Calculated properties

| crystal | symmetry | system | theory | result |
|---|---|---|---|---|
| CaSr7As4 | R3m | - | HISS | mean density of states in a window of roughly ±0.4 eV centred on EF 0.419 states/eV per atom |
| Ga2CuTi | C2/m | - | r²SCAN | mean density of states in a window of roughly ±0.4 eV centred on EF 0.401 states/eV per atom; highest zone-center phonon frequency of the computed cell 304.1 cm-1 |
| PtAg | P4/nmm | 4:4 superlattice | HSE06 | mean density of states in a window of roughly ±0.4 eV centred on EF 0.578 states/eV per atom |
| Ge5C | Imm2 | - | PBEsol | mean density of states in a window of roughly ±0.4 eV centred on EF 0.086 states/eV per atom; highest zone-center phonon frequency of the computed cell 632.7 cm-1 |
| Al2ZnMg3Ba4 | Cm | - | LDA | mean density of states in a window of roughly ±0.4 eV centred on EF 0.744 states/eV per atom; excess enthalpy over a mechanical mixture of Immm Ba2Zn2Al and Immm Ba2Mg2Al 11.98 meV/atom |
| La2Ag6AlGa3 | P-6m2 | on the lattice of Sr2Ag6AlGa3 | PBEsol | mean density of states in a window of roughly ±0.4 eV centred on EF 0.591 states/eV per atom |
| Zn2CaSi2 | I4/mmm | - | optB88-vdW | mean density of states in a window of roughly ±0.4 eV centred on EF 0.223 states/eV per atom |
| Cu2FeCd3O6 | C2/m | - | HSE06 | mean density of states in a window of roughly ±0.4 eV centred on EF 0.023 states/eV per atom; DOS spin polarization near EF 97.14 %; largest local magnetic moment (spin contribution) 3.573 μB |
| AlZnCuNi | Cmm2 | - | SG4 | mean density of states in a window of roughly ±0.4 eV centred on EF 0.362 states/eV per atom |
| Cu3Au3Ti2ZrHf3 | Cmm2 | +2.4% uniaxial strain parallel to [001] | r²SCAN | mean density of states in a window of roughly ±0.4 eV centred on EF 0.518 states/eV per atom; strain energy 3.573 meV/atom; uniaxial stress (tension positive) 2.646 GPa |
| GaAgTi | Amm2 | - | r2SCAN+SOC | mean density of states in a window of roughly ±0.4 eV centred on EF 0.690 states/eV per atom |
| Cr2MnMo6W3 | Imm2 | - | HSE06 | mean density of states in a window of roughly ±0.4 eV centred on EF 0.407 states/eV per atom; excess enthalpy over a mechanical mixture of F-43m WMo2Cr and F-43m WMo2Mn -8.442 meV/atom |